Calculated properties

- Ga$_{4}$AlBAs$_{6}$ in P3m1, (11$\bar{2}$0) plane strained biaxially by +1%: r²SCAN0 calculated electronic band gap 1.46 eV
- Cs$_{2}$Cu$_{2}$ZrTe$_{4}$ in C222, (001) plane strained biaxially by -1.5%: DFT (PBEsol) calculated electronic band gap 1.06 eV
- BaO in P6$_{3}$mc: hybrid DFT (HSE06) calculated electronic band gap 3.65 eV; vs measured: BaO (rocksalt, Fm-3m): band gap = 4.0 eV
- ScInTe$_{2}$ in R$\bar{3}$m: DFT (PBEsol) calculated electronic band gap 0.00 eV
- GeSnO4 in C2, at 7.5 GPa: HSE06@PBE calculated electronic band gap 3.17 eV
- GeSeTe in I212121: optB86b-vdW calculated electronic band gap 0.89 eV
- In3Ga2P4As in I-4m2, at 1.5 GPa: DFT (r2SCAN) calculated electronic band gap 1.13 eV
- Cs$_{2}$AgAuS$_{2}$ in P$\bar{6}$m2, ordered, space group P$\bar{6}$m2, 0% unlike pairs: optB86b-vdW calculated electronic band gap 0.00 eV
- CaNiSi3 in Cmmm: TM calculated electronic band gap 0.00 eV
- CrSi$_{2}$ in Fddd, [010], [100] shear strain component = +1.12%: PBE0-1/3 (remark: doubtful: the k-points may have missed a band edge, or a crossing of bands) calculated electronic band gap 1.78 eV; vs measured: unstrained CrSi2 (C40, P6222): band gap = 0.35 eV (single crystal)
- In$_{3}$B$_{3}$N$_{4}$P$_{2}$ in Amm2, under 10 GPa pressure: vdW-DF-cx calculated electronic band gap 0.00 eV
- C6I2N4Te2 in P21/c, at 6 GPa: HISS+SOC calculated electronic band gap 0.00 eV